DFT results

CsCl-type InRh by r2SCAN+rVV10 → density 11.12 g/cm³, energy above competing phases -55 meV/atom, cohesive energy 4.77 eV/atom, states at Fermi level 0.63 per eV per atom